Calculated properties

At the r2SCAN+rVV10 level, the (110) surface of ordered Hf0.5Ti0.5N (P4/mmm, #123) shows a work function of 2.38 eV.
At the DFT (r2SCAN) level, the (10-11) surface of Sr2Pd3In (R-3m, #166) shows a work function of 2.58 eV.
At the DFT (r2SCAN) level, the (001) surface of HfTi2Sn (Cmcm, #63) shows a work function of 4.15 eV.
According to DFT (r2SCAN), the (01-12) surface of Ca2Pd3Al (R-3m, #166) has a work function of 3.32 eV.
According to DFT (r2SCAN), the (110) surface of CaCuGa4 (Cmcm, #63) has a work function of 3.67 eV.
At the DFT (r2SCAN) level, the (210) surface of PdB2O4 (I-42d, #122) shows a work function of 6.21 eV.
According to DFT (r2SCAN), the (100) surface of LaIr2Ge2 (P4/nmm) has a work function of 4.02 eV.
According to DFT (r2SCAN), the (101) surface of YCu4Si3 (P4/mmm, #123) has a work function of 3.35 eV.